DFT results

rev-vdW-DF2 predicts that the elementary reaction SiHCl3* → SiHCl2* + Cl* on Si-terminated WSi2(112) (tetragonal phase) at a preadsorbed Si coverage of 14.5 nm⁻² (surface cell area 1.24 nm²) (remark: not checked against measurements; an adsorbed state may be short-lived; the surface itself rearranges; the search may have missed a lower arrangement of the layer) has a reaction energy E_rxn, non-interacting separate adsorbates of -1.39 eV.
rev-vdW-DF2 predicts that SiH2I2 adsorbed on I-precovered (5.2 nm⁻²) Si-terminated NbSi2(10-12) (surface cell area 1.53 nm²) (remark: this method missed its lab check on clean surfaces; the surface itself rearranges) has an adsorption energy ΔE_ads (exothermic negative) of -0.70 eV.
optB88-vdW on rev-vdW-DF2 geometries predicts that an ordered monolayer of the thiol C11H24S (R-SH → RS* + ½ H2, R = undecyl) on bare Al(111) (4.15 molecules per nm², 2 per cell) (remark: this kind of calculation missed its lab check; such changes were mostly too negative; noisy by about 0.05 eV; a thicker slab binds a little more weakly) has a change in work function after coating (Δφ) of -0.77 eV.
LAK ΔSCF on r2SCAN geometries gives an In atom (neighbours O at 2.11, 2.16, 2.18 and 2.22 Å; H at 1.76 Å; nearest metal In at 3.09 Å; 1.76 Å from the defect) at an O vacancy with one H 2.3 Å away (charge -1; as H on metal; the missing O was bonded to 3 In; the metals nearest to the vacant site are In at 1.5 Å, In at 1.9 Å, In at 2.3 Å, In at 3.1 Å and In at 3.5 Å) in amorphous oxide with a metal composition of In:Ga:Zn = 10:1:1 (remark: not checked against measurements; a learned potential made the glass; it may ionize in a larger cell; metals trap two of the electrons, and in HSE06 such forms are almost never as stable as charge +1; without the cell's charged background, about 0.2 eV higher per unit of positive charge) an In 3d binding energy relative to the average for indium in the defect-free film of -0.19 eV.
transition-state theory with Eckart tunneling on ωB97M-V//ωB97X-D3(BJ) gives the gas-phase oxidative addition NbCp(CO)3 + CH4 → NbH(CH3)Cp(CO)3 (remark: this method missed its lab check on rates; part of the path wasn't followed, so the barrier may be higher; may be far slower at low pressure) a log10(k∞/cm³ molecule⁻¹ s⁻¹) at 100 °C of -22.6, a log10(k∞/cm³ molecule⁻¹ s⁻¹) at 200 °C of -20.6, a log10(k∞/cm³ molecule⁻¹ s⁻¹) at 300 °C of -19.2 and a log10(k∞/cm³ molecule⁻¹ s⁻¹) at 400 °C of -18.2.
hybrid DFT (HSE06) gives an O atom (bonded to 1 Si at 1.53 Å; 0.0 Å from the defect's centre; 5.5 Å into the amorphous SiO2 from the interface) at an O dangling bond (backed by one Si) (charge -1; 5.5 Å into the amorphous SiO2 from the interface) in a stack of SiO2 on Si0.5Ge0.5(001) biaxially strained to the Si lattice constant (remark: one small model of the interface; the alloy is an ordered stand-in) an O IAO charge (ground state) of -1.06 e.
PBE0-D3(BJ) on r2SCAN+rVV10 geometries predicts that the reaction Ge-O + CH3OH → Ge-OCH3 + H-O of one molecule with one Ge-O bond in amorphous GeO2 network (attack on the Ge of an GeO4 unit at one 1.77 Å bond chosen for a low saddle point, leaving O shared by 2 Ge with a bridging angle of 124°) (remark: a learned potential made the glass) has a computed band gap Eg at Γ of the pristine host (no molecule present) of 6.01 eV, a computed zone-center band gap of the supercell with the intact molecule next to the reaction site of 5.74 eV, a computed HOMO–LUMO gap of the transition-state cell at Γ of 5.60 eV and a computed Γ-point electronic gap of the cell in the reaction's final state of 5.53 eV.
r2SCAN molecular dynamics gives the recoil ejection of Au from the surface of clean Au(100) surface (recoil atom: outermost Au, Au–Au bonds to surface: 8, direction: outward normal, recoil energy: 4.465 eV, cell area: 1.35 nm², temperature: 0 K, trajectories: 1) a sphere-integrated magnetic moment on the Au after 24.9 fs of 0.00 μ_B, a sphere-integrated magnetic moment on the Au after 52.64 fs of 0.00 μ_B, a sphere-integrated magnetic moment on the Au after 83.38 fs of 0.00 μ_B, a sphere-integrated magnetic moment on the Au after 112.35 fs of 0.00 μ_B, a sphere-integrated magnetic moment on the Au after 154.35 fs of 0.00 μ_B and a sphere-integrated magnetic moment on the Au after 202.35 fs of 0.00 μ_B.
DFT (r2SCAN) predicts that a Zn atom (bonded to 4 O; 3.73 Å from the defect) (the higher in coupling of 2 such) at interstitial H (charge -1; as H on metal; nearest metals Ga at 1.6 Å, In at 1.9 Å, Zn at 2.7 Å, Zn at 3.0 Å and Ga at 3.2 Å) in amorphous oxide with a metal composition of In:Ga:Zn = 2:1:3 (remark: such values missed their lab check; a learned potential made the glass; usually not the lowest form at this charge) has a ⁶⁷Zn quadrupole coupling constant (C_Q) of 23.5 MHz and a ηQ of 0.31.
rev-vdW-DF2 gives the band of the antisymmetric N-H stretch of weakly hydrogen-bonded NH2 bonded to Hf and Si (the lower in wavenumber of 2 such; one mode per cell) at the reacting site after the step N-HfCl2(NH2)* + NH3 → N-HfCl(NH2)2* + HCl (earlier: HfCl4 binds at N-H and loses Cl as HCl, then NH3 replaces the grafted group's Cl with NH2, releasing HCl) on β-Si3N4(0001) functionalized with NH2 at 6.0/nm² and NH at 6.0/nm² (cell area 1.5 nm²) (remark: the product may have lower forms) a mean length of the bonds involved in the stretch of 1.025 Å.
DFT (r2SCAN) gives an In atom (bonded to 6 O; 3.92 Å from the defect) at an O vacancy holding one H (charge +1; as H on metal; the missing O was bonded to 3 In; nearest metals In at 1.9 Å, In at 2.0 Å, In at 2.1 Å, Zn at 3.5 Å and In at 3.5 Å) in amorphous In-Zn oxide (In:Zn = 5:1) (remark: such values missed their lab check, which had only other elements; a learned potential made the glass) a ¹¹⁵In quadrupole coupling C_Q (eQV_zz/h) of -214 MHz and a ηQ of 0.39.
DFT (r2SCAN) predicts that a substitutional aluminum impurity at the strontium site in Aurivillius-phase strontium bismuth tantalate (space group Cmc21) has a d_min(Al–O), q = +1 of 1.85 Å and a Δr(Al) from the lattice site, q = +1 of 1.20 Å.